Calculated properties

## α-Ti (space group P63/mmc), Ru on Ti's site
RPBE results
remark: the same calculation in PBEsol missed its lab check
P_min, lowest principal value of the elastic dipole tensor P_ij (P > 0 for expansion): -6.8 eV
intermediate eigenvalue of the elastic dipole tensor (positive for lattice expansion): -4.1 eV
maximum eigenvalue of the elastic dipole tensor P_ij (positive = expansive): 2.0 eV

## C-type Y₂O₃, yttrium vacancy (VY), in its lowest form at each charge
hybrid DFT (HSE06) results
remark: not checked against measurements
min eig(P_ij), elastic dipole tensor, q = -3, E_F − E_VBM = 0 (positive for expansion): 9.7 eV
elastic dipole P_mid (intermediate eigenvalue, positive for outward expansion of the crystal), charge -3, E_F = VBM: 9.7 eV
P_max(q = -3, E_F = E_VBM), largest eigenvalue of the elastic dipole tensor (positive = expansion): 20.5 eV

## monoclinic HfO₂, arsenic at the oxygen position (AsO), in its lowest form at each charge
DD-r2SCAN results
remark: not checked against measurements
min eig(P_ij), elastic dipole tensor, q = -1, E_F − E_VBM = 0 (positive for expansion): -0.9 eV
elastic dipole P_mid (intermediate eigenvalue, positive for outward expansion of the crystal), charge -1, E_F = VBM: 14.3 eV
P_max(q = -1, E_F = E_VBM), largest eigenvalue of the elastic dipole tensor (positive = expansion): 30.6 eV

## c-In₂O₃, carbon-fluorine pair (CO–FO), in its lowest form at each charge
DD-r2SCAN results
remark: not checked against measurements
min eig(P_ij), elastic dipole tensor, q = -1, E_F − E_VBM = 0 (positive for expansion): 10.5 eV
elastic dipole P_mid (intermediate eigenvalue, positive for outward expansion of the crystal), charge -1, E_F = VBM: 12.0 eV
P_max(q = -1, E_F = E_VBM), largest eigenvalue of the elastic dipole tensor (positive = expansion): 13.7 eV

## ordered Hf₀.₅Zr₀.₅O₂ (space group Pc), fluorine-magnesium pair (FO–MgHf), an ordered alloy, in its lowest form at each charge
DFT (r2SCAN) results
remark: not checked against measurements
min eig(P_ij), elastic dipole tensor, q = -1, E_F − E_VBM = 0 (positive for expansion): -1.5 eV
elastic dipole P_mid (intermediate eigenvalue, positive for outward expansion of the crystal), charge -1, E_F = VBM: 1.1 eV
P_max(q = -1, E_F = E_VBM), largest eigenvalue of the elastic dipole tensor (positive = expansion): 3.4 eV

## wurtzite AlN, aluminum self-interstitial (Alᵢ), in its lowest form at each charge
DFT (r2SCAN) results
remark: not checked against measurements
minimum principal component of the elastic dipole tensor for q = 0 (positive = expansive): 12.8 eV
middle principal value of the elastic dipole tensor P_ij at q = 0 (positive = expands the crystal): 18.4 eV
highest principal component of the elastic dipole tensor, P_max (charge state 0, positive for expansion of the host): 42.6 eV

## diamond cubic Si (space group Fd-3m), interstitial Mo, in its lowest form at each charge
hybrid DFT (HSE06) results
min eig(P_ij), elastic dipole tensor, q = +1, E_F − E_VBM = 0 (positive for expansion): 3.0 eV
elastic dipole P_mid (intermediate eigenvalue, positive for outward expansion of the crystal), charge +1, E_F = VBM: 3.0 eV
P_max(q = +1, E_F = E_VBM), largest eigenvalue of the elastic dipole tensor (positive = expansion): 3.3 eV

## Si2N2O (space group Cmc21), interstitial Li, in the lowest form on its migration path
hybrid DFT (HSE06) results
remark: not checked against measurements
min eig(P_ij), elastic dipole tensor, q = +1, E_F − E_VBM = 0 (positive for expansion): -6.8 eV
elastic dipole P_mid (intermediate eigenvalue, positive for outward expansion of the crystal), charge +1, E_F = VBM: -6.1 eV
P_max(q = +1, E_F = E_VBM), largest eigenvalue of the elastic dipole tensor (positive = expansion): -5.5 eV

## InGaZnO₄ (space group P2/m), zinc divacancy (VZn–VZn), with its cations ordered, in its lowest form at each charge
DD-r2SCAN results
remark: the pair may not be bound; the supercell may bias an open shell's anisotropy; not checked against measurements
min eig(P_ij), elastic dipole tensor, q = -3, E_F − E_VBM = 0 (positive for expansion): -9.0 eV
elastic dipole P_mid (intermediate eigenvalue, positive for outward expansion of the crystal), charge -3, E_F = VBM: 3.2 eV
P_max(q = -3, E_F = E_VBM), largest eigenvalue of the elastic dipole tensor (positive = expansion): 7.0 eV

## alpha-quartz GeO₂ (space group P3₁21), fluorine interstitial defect (Fᵢ), in the lowest form on its migration path
hybrid DFT (HSE06) results
remark: a rival form or path lies close; not checked against measurements
min eig(P_ij), elastic dipole tensor, q = -1, E_F − E_VBM = 0 (positive for expansion): 0.2 eV
elastic dipole P_mid (intermediate eigenvalue, positive for outward expansion of the crystal), charge -1, E_F = VBM: 3.1 eV
P_max(q = -1, E_F = E_VBM), largest eigenvalue of the elastic dipole tensor (positive = expansion): 5.3 eV

## wurtzite ZnO (space group P63mc), interstitial Co, in the lowest form on its migration path
DD-r2SCAN results
remark: a rival form or path lies close; the supercell may bias an open shell's anisotropy; not checked against measurements
min eig(P_ij), elastic dipole tensor, q = +2, E_F − E_VBM = 0 (positive for expansion): 8.6 eV
elastic dipole P_mid (intermediate eigenvalue, positive for outward expansion of the crystal), charge +2, E_F = VBM: 14.4 eV
P_max(q = +2, E_F = E_VBM), largest eigenvalue of the elastic dipole tensor (positive = expansion): 14.4 eV

## C (space group Fd3̄m), germanium-vacancy complex (GeC–VC), in its lowest form at each charge
hybrid DFT (HSE06) results
min eig(P_ij), elastic dipole tensor, q = -2, E_F − E_VBM = 0 (positive for expansion): -16.4 eV
elastic dipole P_mid (intermediate eigenvalue, positive for outward expansion of the crystal), charge -2, E_F = VBM: 33.4 eV
P_max(q = -2, E_F = E_VBM), largest eigenvalue of the elastic dipole tensor (positive = expansion): 33.4 eV

## orthorhombic NiSi (space group Pnma), cadmium at the nickel position (CdNi)
RPBE results
remark: not checked against measurements
P_min, lowest principal value of the elastic dipole tensor P_ij (P > 0 for expansion): 11.1 eV
intermediate eigenvalue of the elastic dipole tensor (positive for lattice expansion): 14.9 eV
maximum eigenvalue of the elastic dipole tensor P_ij (positive = expansive): 15.0 eV

## bixbyite Sc₂O₃, hydrogen interstitial defect (Hᵢ), in its lowest form at each charge
DD-r2SCAN results
remark: not checked against measurements
min eig(P_ij), elastic dipole tensor, q = -1, E_F − E_VBM = 0 (positive for expansion): 2.5 eV
elastic dipole P_mid (intermediate eigenvalue, positive for outward expansion of the crystal), charge -1, E_F = VBM: 5.2 eV
P_max(q = -1, E_F = E_VBM), largest eigenvalue of the elastic dipole tensor (positive = expansion): 5.2 eV

## 4H-SiC, iron at the silicon position (FeSi), in its lowest form at each charge
DD-r2SCAN results
remark: the spin is unsure; not checked against measurements
min eig(P_ij), elastic dipole tensor, q = +1, E_F − E_VBM = 0 (positive for expansion): 1.8 eV
elastic dipole P_mid (intermediate eigenvalue, positive for outward expansion of the crystal), charge +1, E_F = VBM: 1.8 eV
P_max(q = +1, E_F = E_VBM), largest eigenvalue of the elastic dipole tensor (positive = expansion): 6.0 eV

## β-Si3N4 (space group P63/m), Sb on N's site, in its lowest form at each charge
DFT (r2SCAN) results
remark: not checked against measurements
min eig(P_ij), elastic dipole tensor, q = +2, E_F − E_VBM = 0 (positive for expansion): 7.1 eV
elastic dipole P_mid (intermediate eigenvalue, positive for outward expansion of the crystal), charge +2, E_F = VBM: 44.0 eV
P_max(q = +2, E_F = E_VBM), largest eigenvalue of the elastic dipole tensor (positive = expansion): 44.0 eV